Q: What does PBEsol give for wz-GaN:Ca,Ta with 16.7% Ca and 8.33% Ta as percentages of all cation sites (stress-free, one quasi-random Ga36Ca8Ta4N48 cell, single domain) (remark: not checked against measurements)?
A: The elastic constant C11 is 249 GPa, the elastic constant C12 is 117 GPa, the elastic constant C13 is 102 GPa, the elastic constant C33 is 237 GPa and the elastic constant C44 is 63 GPa.

Task: estimate the r2SCAN+rVV10 result for Y-doped wurtzite GaN with Y on 33.3% of cation sites ((0001) film at -2% biaxial strain, one quasi-random Ga32Y16N48 cell, single domain) (remark: not checked against measurements).
Answer: elastic constant C11 236 GPa, elastic constant C12 132 GPa, elastic constant C13 126 GPa, elastic constant C33 246 GPa and elastic constant C44 48 GPa

Q: What does LDA give for Mg-doped wurtzite ZnO with Mg on 41.7% of cation sites (stress-free, one quasi-random Zn28Mg20O48 cell, single domain) (remark: not checked against measurements)?
A: The elastic constant C11 is 212 GPa, the elastic constant C12 is 126 GPa, the elastic constant C13 is 113 GPa, the elastic constant C33 is 197 GPa and the elastic constant C44 is 43 GPa.

Q: What does r2SCAN+rVV10 give for Pca2_1 ZrO2:(Al,Ti) with 12.5% Al and 6.25% Ti on the cation sublattice and 3.12% charge-compensating V_O on the O sublattice (stress-free, one quasi-random Zr26Al4Ti2O62 cell, single domain, axis 1 the long one and 3 along the polarization as counted from fluorite) (remark: not checked against measurements)?
A: The elastic constant C11 is 267 GPa, the elastic constant C22 is 339 GPa, the elastic constant C33 is 320 GPa, the elastic constant C23 is 116 GPa, the elastic constant C13 is 68 GPa and the elastic constant C12 is 116 GPa.

Task: estimate the r2SCAN result for polar orthorhombic (Pca21) ZrO2 with Ba on 6.25% of the cation sites and compensating vacancies on 3.12% of the O sites (stress-free, one quasi-random Zr30Ba2O62 cell, single domain, axis 1 the long one and 3 along the polarization as counted from fluorite) (remark: not checked against measurements).
Answer: elastic constant C11 313 GPa, elastic constant C22 308 GPa, elastic constant C33 326 GPa, elastic constant C23 101 GPa, elastic constant C13 90 GPa and elastic constant C12 110 GPa

Task: estimate the r2SCAN+rVV10 result for wz-GaN:Be,Si with 16.7% Be and 16.7% Si as percentages of all cation sites (stress-free, one quasi-random Ga32Be8Si8N48 cell, single domain) (remark: not checked against measurements).
Answer: elastic constant C11 371 GPa, elastic constant C12 124 GPa, elastic constant C13 96 GPa, elastic constant C33 415 GPa and elastic constant C44 108 GPa

Q: What does PBEsol give for wurtzite ZnO with In on 4.17% of the cation sites and compensating vacancies on 2.08% of the cation sites (stress-free, one quasi-random Zn45In2O48 cell, single domain) (remark: not checked against measurements; the gap is narrow, which makes responses unsure)?
A: The elastic constant C11 is 185 GPa, the elastic constant C12 is 112 GPa, the elastic constant C13 is 94 GPa, the elastic constant C33 is 163 GPa and the elastic constant C44 is 35 GPa.

Q: What does PBEsol give for AlN in the wurtzite structure with 4.17% C and 4.17% O anion substitution (stress-free, Al48C2N44O2 cell, single domain) (remark: not checked against measurements)?
A: The elastic constant C11 is 368 GPa, the elastic constant C12 is 134 GPa, the elastic constant C13 is 107 GPa, the elastic constant C33 is 335 GPa and the elastic constant C44 is 108 GPa.

Q: What does r2SCAN+rVV10 give for polar orthorhombic (Pca21) Hf0.5Zr0.5O2 with Al on 12.5% of the cation sites and compensating vacancies on 3.12% of the O sites ((111) film at 0% biaxial strain, one quasi-random Hf14Zr14Al4O62 cell, single domain, axis 1 the long one and 3 along the polarization as counted from fluorite) (remark: not checked against measurements; the polar phase is strongly distorted; a more distorted form of the stress-free polar phase is lower; linear only in small strains)?
A: The elastic constant C11 is 306 GPa, the elastic constant C22 is 376 GPa, the elastic constant C33 is 355 GPa, the elastic constant C23 is 121 GPa, the elastic constant C13 is 94 GPa and the elastic constant C12 is 124 GPa.

Task: estimate the r2SCAN result for polar orthorhombic (Pca21) ZrO2 with Sc on 6.25% of the cation sites and compensating vacancies on 1.56% of the O sites ((001) film at -3% biaxial strain, one quasi-random Zr30Sc2O63 cell, single domain, axis 1 the long one and 3 along the polarization as counted from fluorite) (remark: not checked against measurements).
Answer: elastic constant C11 440 GPa, elastic constant C22 387 GPa, elastic constant C33 423 GPa, elastic constant C23 161 GPa, elastic constant C13 139 GPa and elastic constant C12 212 GPa

Task: estimate the r2SCAN+rVV10 result for Pca2₁ Hf0.5Zr0.5O2 ((001) film at -3% biaxial strain, one quasi-random Hf16Zr16O64 cell, single domain, axis 1 the long one and 3 along the polarization as counted from fluorite) (remark: not checked against measurements).
Answer: elastic constant C11 495 GPa, elastic constant C22 409 GPa, elastic constant C33 437 GPa, elastic constant C23 165 GPa, elastic constant C13 155 GPa and elastic constant C12 228 GPa

Q: What does r2SCAN give for wurtzite AlN:Zr with 12.5% cation-site substitution and 4.17% of cation sites vacant for charge compensation (stress-free, one quasi-random Al40Zr6N48 cell, single domain) (remark: not checked against measurements)?
A: The elastic constant C11 is 335 GPa, the elastic constant C12 is 138 GPa, the elastic constant C13 is 109 GPa, the elastic constant C33 is 270 GPa and the elastic constant C44 is 105 GPa.